Computed values

Compound	Space group	Case	Functional	Remark	Result
CoFe7	P-6m2	-	DFT-r2SCAN	-	average DOS within approximately ±0.2 eV of the Fermi level 1.254 states/eV per atom; Voigt–Reuss–Hill shear modulus 190.3 GPa; Young's modulus (Voigt–Reuss–Hill average) 476.3 GPa; elastic stiffness constant C11 584.6 GPa; elastic stiffness constant C12 198.5 GPa; elastic stiffness constant C13 164.5 GPa
CuPd2Pt(001)	Cmcm	3.8 Å film	DFT-r2SCAN	-	average DOS within approximately ±0.2 eV of the Fermi level 1.333 states/eV per atom
GaZn2Hf2(100)	P4/mbm	12.8 Å film	OFR2	-	average DOS within approximately ±0.2 eV of the Fermi level 0.630 states/eV per atom
Al5Ti4(110)	I4/mmm	12.2 Å film	OFR2	-	average DOS within approximately ±0.2 eV of the Fermi level 0.959 states/eV per atom
AuV5(100)	Cmmm	4.4 Å film	mBEEF	-	average DOS within approximately ±0.2 eV of the Fermi level 1.277 states/eV per atom
GaAgSc2(110)	P4/mmm	4.7 Å film	r2SCAN+SOC	-	average DOS within approximately ±0.2 eV of the Fermi level 0.938 states/eV per atom
AlCu2	-	thin (001)-oriented layer, about 8 Å thick ({0001} on the underlying hexagonal axes), with In for the outermost Al	DFT-PBEsol	-	average DOS within approximately ±0.2 eV of the Fermi level 0.358 states/eV per atom
Mg6Ga5Al	Immm	(001) surface, 12.8 Å film	DFT-HSE06	-	average DOS within approximately ±0.2 eV of the Fermi level 0.321 states/eV per atom
Mo2WGe4Si2(110)	Fmm2	8.0 Å film	DFT-r2SCAN	-	average DOS within approximately ±0.2 eV of the Fermi level 0.447 states/eV per atom
AuPtCa4	-	thin (001)-oriented layer, about 11 Å thick (on the ordered crystal's own axes), with Sr for the outermost Ca	DFT-r2SCAN	-	average DOS within approximately ±0.2 eV of the Fermi level 0.605 states/eV per atom
Al4CoIr5	-	thin (110)-oriented layer, about 8 Å thick, with Ni for the outermost Co	DFT-HSE06	-	average DOS within approximately ±0.2 eV of the Fermi level 0.349 states/eV per atom; highest spin moment of any atom 2.513 μ_B
Cu3Ag(001)	Imma	14.7 Å film	DFT-PBEsol	doubtful	average DOS within approximately ±0.2 eV of the Fermi level 0.305 states/eV per atom
Zr4ZnIn	C2/m	(110) surface, 7.2 Å film	DFT-r2SCAN	-	average DOS within approximately ±0.2 eV of the Fermi level 0.835 states/eV per atom
Al3Pd7(110)	C2/m	3.9 Å film	r2SCAN+D3(BJ)	doubtful	average DOS within approximately ±0.2 eV of the Fermi level 0.360 states/eV per atom
Sc3Ir2Cu	Cmmm	(100) surface, 4.6 Å film	DFT-r2SCAN	-	average DOS within approximately ±0.2 eV of the Fermi level 0.796 states/eV per atom
Y6CSe3S2	C2/m	(010) surface, 11.6 Å film	BEEF-vdW	-	average DOS within approximately ±0.2 eV of the Fermi level 0.624 states/eV per atom
InAg5Au4	-	thin (100)-oriented layer, about 7 Å thick (on the ordered crystal's own axes), with Pt for the outermost Ag	DFT (LDA)	doubtful	average DOS within approximately ±0.2 eV of the Fermi level 0.281 states/eV per atom
NbW2TiO8(100)	Cmm2	10.1 Å film	r2SCAN+SOC	-	average DOS within approximately ±0.2 eV of the Fermi level 0.359 states/eV per atom
CuLa6Se5(010)	C2/m	19.1 Å film	DFT-PBEsol	-	average DOS within approximately ±0.2 eV of the Fermi level 0.707 states/eV per atom
InHf2C(11-20)	R3m	4.9 Å film	HSE12s	-	average DOS within approximately ±0.2 eV of the Fermi level 0.605 states/eV per atom
ZnRh5W4(101)	P4/mmm	8.2 Å film	r2SCAN+SOC	-	average DOS within approximately ±0.2 eV of the Fermi level 0.712 states/eV per atom
SnTiZr(100)	P4/nmm	9.9 Å film	DFT-HSE06	-	average DOS within approximately ±0.2 eV of the Fermi level 0.797 states/eV per atom
Ba2SnBi2	P4/mbm	(100) surface, 12.6 Å film	MGGAC	doubtful	average DOS within approximately ±0.2 eV of the Fermi level 0.292 states/eV per atom
Pd2PtMg3(110)	P4/mmm	12.7 Å film	MS-B86bl	-	average DOS within approximately ±0.2 eV of the Fermi level 0.406 states/eV per atom
AuBaGe2(001)	Cmcm	4.5 Å film	DFT-PBEsol	doubtful	average DOS within approximately ±0.2 eV of the Fermi level 0.665 states/eV per atom
Ti3MoAl2	P-3m1	(10-10) surface, 11.6 Å film	DFT (LDA)	-	average DOS within approximately ±0.2 eV of the Fermi level 0.761 states/eV per atom
B2 TiRu	Pm-3m	(110) surface, 10.8 Å film	DFT-r2SCAN	-	average DOS within approximately ±0.2 eV of the Fermi level 0.618 states/eV per atom
V9Cu	Cmmm	-	DFT-PBEsol	-	average DOS within approximately ±0.2 eV of the Fermi level 1.393 states/eV per atom
MoW8	I4/mmm	-	DFT-HSE06	-	average DOS within approximately ±0.2 eV of the Fermi level 0.319 states/eV per atom
GaPdRh(100)	I4mm	11.6 Å film	DFT-r2SCAN	-	average DOS within approximately ±0.2 eV of the Fermi level 0.666 states/eV per atom
PdCoTiZr	-	thin (110)-oriented layer, about 8 Å thick (on the ordered crystal's own axes), with Fe for the outermost Co	optB88-vdW	-	average DOS within approximately ±0.2 eV of the Fermi level 0.790 states/eV per atom
LaPtAs	I41md	-	DFT-r2SCAN	-	average DOS within approximately ±0.2 eV of the Fermi level 0.420 states/eV per atom